O<sub>2</sub> on SH/H-terminated Ge(100)-(2×1), one of each per dimer, with the SH groups all on one side of the dimer row, coverage 0.78 per nm², reacted: 2 of its O on 1 Ge, inserted into a surface bond, and in the surface 1 Ge-Ge bond opened
functional: HSE06-D3//r2SCAN+rVV10
remark: not checked against measurements; other products may be lower
adsorption energy of the reacted state relative to the gas-phase molecule (negative if exothermic): -1.23 eV

diffusion of the interstitial F along the coincidence interface of tetragonal MoSi2(110) with Si-terminated 3C-SiC(111), matched at 4:9 surface cells, rotated by 0.1°, SiC strained by -2% and -2.3%
functional: PBEsol
remark: the same calculation in r2SCAN missed its lab check; an idealized interface
defect segregation energy, E<sub>seg</sub>, from the MoSi<sub>2</sub> bulk to the boundary (negative for attraction): -4.46 eV